First-principles data

formula; system; method; remark; Hf 4f7/2 chemical shift referenced to the substrate's own Hf 4f7/2 line [eV]
hydroxylated (-111) surface of monoclinic HfO2 with 2.3 terminal and 2.3 bridging OH groups per nm²; "surface Hf atom (bonded to 6 O, and to I of the adsorbate; 1.9 Å below the adsorbate-free surface's top heavy atom; one of 2 alike) beside the adsorbed product of the step O-H* + HfI4 → O-HfI3* + HI, at a coverage of 0.76/nm²"; HSE06 ΔSCF on r²SCAN+rVV10 geometries; "its lab check passed, but had no case like this; the product may have lower forms; less sure for a transition metal in a compound"; 0.05